First-principles data

1. Zn2STe in P3m1, -1.5% biaxial strain in the (11-20) plane: Stillinger-Weber (force field) frequency of the lowest Γ-point optical mode (negative values denote imaginary frequencies) 84.10 cm-1
2. Na4BN2Cl in P4/mmm: PBEsol frequency of the lowest Γ-point optical mode (negative values denote imaginary frequencies) 89.75 cm-1
3. LaAgO₂ in R3̄m: LDA frequency of the lowest Γ-point optical mode (negative values denote imaginary frequencies) 87.22 cm-1
4. HfWO₅ in Pm: PET-MAD-S 1.6 (machine-learned potential) frequency of the lowest Γ-point optical mode (negative values denote imaginary frequencies) -134.4 cm-1
5. ordered HgSe₀.₅Te₀.₅ in P3m1, +2% axial strain in the [112̄0] direction: Stillinger-Weber (force field) frequency of the lowest Γ-point optical mode (negative values denote imaginary frequencies) 40.85 cm-1
6. CuPt-type In₀.₅Ga₀.₅P, uniaxially strained by +1.5% along [0001], zero transverse strain: PET-OMat-S (machine-learned potential) frequency of the lowest Γ-point optical mode (negative values denote imaginary frequencies) 61.03 cm-1
7. In₃Ga₂AlAs₆ in Cm: MACE-MPA-0 (machine-learned potential) frequency of the lowest Γ-point optical mode (negative values denote imaginary frequencies) 44.21 cm-1
8. InPt2 in Fd-3m: PET-OMAD-S (machine-learned potential) frequency of the lowest Γ-point optical mode (negative values denote imaginary frequencies) -88.90 cm-1
9. CdHgZnS₃ in P3m1, (0001)-plane biaxial strain: +2%, cell clamped out of plane: PET-MAD-S 1.6 (machine-learned potential) frequency of the lowest Γ-point optical mode (negative values denote imaginary frequencies) 30.36 cm-1
10. ScYN₂ in C2/m: PET-OMat-S (machine-learned potential) frequency of the lowest Γ-point optical mode (negative values denote imaginary frequencies) 107.4 cm-1
11. InAlSb2 in P3m1, +1% biaxial strain in the (0001) plane: PBEsol frequency of the lowest Γ-point optical mode (negative values denote imaginary frequencies) 35.70 cm-1
12. ordered AlP₀.₂As₀.₄Sb₀.₄ in Cm: MACE-MPA-0 (machine-learned potential) frequency of the lowest Γ-point optical mode (negative values denote imaginary frequencies) 59.41 cm-1